delafossite CuO2Sc (R-3m) by HSEsol -> net magnetic moment 0.0 μB/atom
(31-1)-oriented Ni3Pd4 surface (C2/m) by r2SCAN -> surface energy 1.6 J/m2